Simulation summary

- ZrGe (space group Pnma), (211) surface: r²SCAN electron work function 3.8 eV
- ThPt₄Si(101̄2) (space group No. 191): GGA-PBEsol electron work function 4.6 eV
- ThS (space group P63/mmc), (10-12) surface: r²SCAN electron work function 2.8 eV; vs lab value: ThS (Fm-3m): work function = 3.4 eV (Richardson constant 100 A/cm2K2)
- NiAlSi(1 1 0) (space group No. 216), NSP calculation: r²SCAN electron work function 4.8 eV
- TiMo2C2 (space group P-3m1), (10-13) surface: GGA-PBEsol electron work function 4.1 eV
- HfZrCu(3 1 0) (space group No. 12): r²SCAN electron work function 4.0 eV
- Cu₂PaTe₃(0 2 3) (space group No. 63): r2SCAN+rVV10 electron work function 5.0 eV
- CoZn₃(0001) (space group No. 194): r²SCAN electron work function 4.5 eV
- YCu₂Si₂(1 0 3) (space group No. 139): GGA-PBEsol electron work function 4.2 eV
- TaSiAs(0 0 1) (space group No. 129): r2SCAN+rVV10 electron work function 5.3 eV
- CrB₂ (chromium diboride) (space group No. 194), (101̄0) facet: r²SCAN electron work function 5.1 eV; vs lab value: CrB2 (P6/mmm): work function = 3.2 eV (298 K)
- FeCo₂Ni(1 1 1) (space group No. 123): r²SCAN electron work function 5.0 eV
- LiMgTi₂TaC₂O₃(1 0 2̄) (space group No. 11): r²SCAN electron work function 3.3 eV
- NiZnAl₄(1 1 0) (space group No. 124), NSP calculation: r²SCAN electron work function 4.7 eV
- HgIn2Te2 (space group P21/m), (001) surface: r2SCAN+rVV10 electron work function 4.5 eV
- Mo₂Si(1 0 1) (space group No. 140): r²SCAN electron work function 4.3 eV